First-principles data

| Crystal | Space group | Method | Transverse elastic wave velocity in the polycrystal [km/s] | θD from elastic constants [K] |
|---|---|---|---|---|
| Ag2Ba | Cmmm | GGA-PBEsol | 1.689 | 183.4 |
| Gd3Si2 | P4/mbm | GGA-PBEsol | 2.492 | 287.9 |
| InN2Zr | Fd-3m | MACE-MPA-0 (machine-learned potential) | 2.622 | 372.3 |
| AlGaSSe2 | P1 | PET-OMat-S (machine-learned potential) | 2.380 | 256.6 |
| O3SrZn2 | Immm | HSE | 3.172 | 456.1 |
| CoNiY2 | P4/mmm | HSE | 2.729 | 329.6 |
| CaNb2Se6 | C2/m | GGA-PBEsol | 1.535 | 171.2 |
| FeSc2Ta | Imm2 | r²SCAN | 3.000 | 377.4 |